Computed values

With DFT (r2SCAN), we obtain for SnZn4Se5 (I4/mmm, #139) a density of electronic states g(E) within roughly 0.2 eV on either side of the Fermi level of 0.177 states/eV per atom. With hybrid DFT (HSE06), we obtain for Ta4OsFe3 (P4/mmm) a density of electronic states g(E) within roughly 0.2 eV on either side of the Fermi level of 0.586 states/eV per atom, a spin polarization P close to the Fermi level of 26.26 % and a largest on-site spin moment of 2.722 Bohr magnetons. With DFT-PBEsol, we obtain for CrMoO3 (R-3c) a density of electronic states g(E) within roughly 0.2 eV on either side of the Fermi level of 0.764 states/eV per atom, a spin polarization P close to the Fermi level of 17.33 % and a largest on-site spin moment of 3.132 Bohr magnetons. With DFT-PBEsol, we obtain for Cd3SbBr3 (Pm-3m, #221) (biaxially strained by -1.2% in the (111) plane) a density of electronic states g(E) within roughly 0.2 eV on either side of the Fermi level of 0.173 states/eV per atom, an E_strained − E_unstrained of 1.599 meV per atom and a ⟨σ_∥⟩ (tension positive) of -0.703 GPa. With DFT (r2SCAN), we obtain for WMoGeSi3 (P4mm) (+0.75% biaxial strain in the (001) plane) a density of electronic states g(E) within roughly 0.2 eV on either side of the Fermi level of 0.077 states/eV per atom, an E_strained − E_unstrained of 2.282 meV per atom and a ⟨σ_∥⟩ (tension positive) of 3.581 GPa. With hybrid DFT (HSE06), we obtain for Sn3S (Pmm2, #25) (remark: doubtful) a density of electronic states g(E) within roughly 0.2 eV on either side of the Fermi level of 0.289 states/eV per atom and an average electron speed at the Fermi level of 9.868 10⁵ m/s. With MS0, we obtain for dicobalt carbide (Co2C) (P-31m, #162) (constrained to the Co2N lattice) a density of electronic states g(E) within roughly 0.2 eV on either side of the Fermi level of 0.894 states/eV per atom. Calculations on CoIn3Ni4 (P4/mmm, #123) with DFT (r2SCAN) yield a density of electronic states g(E) within roughly 0.2 eV on either side of the Fermi level of 0.624 states/eV per atom, a spin polarization P close to the Fermi level of -37.70 % and a largest on-site spin moment of 2.083 Bohr magnetons. With LDA+U+SOC, we obtain for BaLuMn2O6 (P4/mmm) a density of electronic states g(E) within roughly 0.2 eV on either side of the Fermi level of 0.241 states/eV per atom, a largest on-site spin moment of 2.886 Bohr magnetons and a largest orbital moment magnitude on any atom of 0.011 Bohr magnetons. With rVV10, we obtain for SbS (C2/m, #12) a density of electronic states g(E) within roughly 0.2 eV on either side of the Fermi level of 0.139 states/eV per atom. With r²SCAN+rVV10, we obtain for IrCoZn6 (Pmm2) a density of electronic states g(E) within roughly 0.2 eV on either side of the Fermi level of 0.427 states/eV per atom. With DFT (LDA), we obtain for CaAu5Si2 (Immm, #71) a density of electronic states g(E) within roughly 0.2 eV on either side of the Fermi level of 0.315 states/eV per atom. Calculations on ZrCo2 (Fd-3m) with PBEsol+SOC yield a density of electronic states g(E) within roughly 0.2 eV on either side of the Fermi level of 1.239 states/eV per atom. Calculations on elemental bismuth-IV (-3% axial strain in the [010] direction) with DFT-PBEsol yield a density of electronic states g(E) within roughly 0.2 eV on either side of the Fermi level of 0.553 states/eV per atom and an applied uniaxial stress (σ > 0 for tension) of -1.672 GPa. Calculations on Ce2IrGe (P21/m, #11) with DFT-PBEsol yield a density of electronic states g(E) within roughly 0.2 eV on either side of the Fermi level of 2.289 states/eV per atom, a spin polarization P close to the Fermi level of 23.75 % and a largest on-site spin moment of 0.226 Bohr magnetons. With r²SCAN-L, we obtain for MgAg5Al4 (P4/mmm, #123) (constrained to the MgPd5Al4 lattice) a density of electronic states g(E) within roughly 0.2 eV on either side of the Fermi level of 0.229 states/eV per atom. Calculations on Pt2In3 (P-3m1, #164) with HSE12s yield a density of electronic states g(E) within roughly 0.2 eV on either side of the Fermi level of 0.199 states/eV per atom. Calculations on Ta2Ru (P-3m1, #164) with hybrid DFT (HSE06) yield a density of electronic states g(E) within roughly 0.2 eV on either side of the Fermi level of 0.254 states/eV per atom. With DFT-PBEsol, we obtain for A15 niobium-three-tin (Pm-3n, #223) (biaxially strained by +3% in the (001) plane) a density of electronic states g(E) within roughly 0.2 eV on either side of the Fermi level of 1.215 states/eV per atom and a ⟨σ_∥⟩ (tension positive) of 7.910 GPa. With DFT-PBEsol, we obtain for MgCrMn2B4 (Pmmm) a density of electronic states g(E) within roughly 0.2 eV on either side of the Fermi level of 0.449 states/eV per atom, a polycrystalline shear modulus in the Voigt-Reuss-Hill approximation of 152.1 GPa, a Young's modulus E in the Hill approximation of 362.9 GPa, a ν_VRH of 0.194, a speed of sound (longitudinal, polycrystalline) of 8.638 km s⁻¹ and a transverse sound velocity v_t of the polycrystalline aggregate of 5.325 km s⁻¹. Calculations on TiPt2SSe5 (P3m1, #156) (biaxially strained by +3% in the (0001) plane) with v2-sregTM yield a density of electronic states g(E) within roughly 0.2 eV on either side of the Fermi level of 0.239 states/eV per atom. With SOGGA11, we obtain for ZrNb2Si3Ge3 (C2, #5) a density of electronic states g(E) within roughly 0.2 eV on either side of the Fermi level of 0.251 states/eV per atom. Calculations on Zr2SiC (P63/mmc, #194) (biaxially strained by +1% in the (0001) plane) with AM05 yield a density of electronic states g(E) within roughly 0.2 eV on either side of the Fermi level of 0.375 states/eV per atom. With DFT-PBEsol, we obtain for Ta2SiC (P63/mmc, #194) a density of electronic states g(E) within roughly 0.2 eV on either side of the Fermi level of 0.326 states/eV per atom.